At the r²SCAN+rVV10 level, the Co adatom on single-layer 1T-ZrS2 (remark: may depend on the cell and k-mesh) shows a distance to the nearest S atom (at the easiest hop's saddle) of 2.15 Å, a height above the clean surface's outermost atom (at the easiest hop's saddle) of 0.87 Å, a Bader charge (at the easiest hop's saddle) of 0.64 e and a magnitude of its Hirshfeld spin moment (at the easiest hop's saddle) of 1.93 μB.
At the r²SCAN+rVV10 level, the Zn adatom on single-layer 1T-SnS2 shows a distance to the nearest S atom (at its lowest site) of 2.30 Å, a height above the clean surface's outermost atom (at its lowest site) of 0.07 Å, a Bader charge (at its lowest site) of 0.80 e and a magnitude of its Hirshfeld spin moment (at its lowest site) of 0.00 μB.